DFT results

In2MgS4 (P-42m, tetragonal) was studied in PBEsol+D3(BJ), where its wavenumber of the lowest-lying optical phonon at the Brillouin zone centre (negative if imaginary) equals 64.26 cm-1.

Within DFT-PBEsol, CaAlSb (I4/mmm) is found to have a wavenumber of the lowest-lying optical phonon at the Brillouin zone centre (negative if imaginary) of 77.23 cm-1.